## FeMnS3 (space group P21/m, No. 11), (010) surface plane, 6.5 Å film
MACE-MPA-0 (machine-learned potential) results
surface energy per unit area: 0.47 J/m^2

## AuBa2P (space group R3m, No. 160), (11-20) surface plane, 11.4 Å film
HISS+SOC results
remark: doubtful: it includes the strain energy of another functional's geometry
surface energy per unit area: 0.40 J/m^2

## Ru6Ti5As, (001) thin film, about 13 Å thick (on the ordered crystal's own axes), with Hf for the outermost Ti
DFT-PBEsol results
computed band gap: 0.00 eV

## CoSe2 (space group P-3m1), sheet, 1 layer
PBEsol+DMFT results
largest persistent d-electron local moment in the paramagnet: 0.190 Bohr magnetons
maximum short-time (τ = 0) d-shell moment: 1.369 Bohr magnetons
mass enhancement m*/m: 1.250